DFT results

## graphite(0001) surface, one impact of a neutral 14 eV Ar atom, incident at 60° from the normal, on a line that passes 1.42 Å from C at the top and 1.17 Å from C at the top, slab at 0 K, depths below the host's highest atom, negative above it
r²SCAN molecular dynamics results
remark: one trajectory, not a mean
slab kinetic energy at 178.4 fs: 2.38 eV

## rearranged form of amorphous SiO2 with F, one impact of a neutral 50 eV Ar atom, incident along the normal, aimed at a point 0.1 Å from the middle of the widest gap between the top atoms, on a line that passes 1.84 Å from F 0.5 Å below the top and 1.56 Å from O 1.2 Å below the top, slab at 0 K, depths below the host's highest atom, negative above it
r²SCAN molecular dynamics results
remark: one trajectory, not a mean; a learned potential made the glass
slab kinetic energy at 27.2 fs: 5.34 eV
slab kinetic energy at 31.9 fs: 4.65 eV
slab kinetic energy at 41.7 fs: 11.70 eV
slab kinetic energy at 43.1 fs: 13.89 eV
slab kinetic energy at 72.7 fs: 15.95 eV
slab kinetic energy at 138.9 fs: 18.99 eV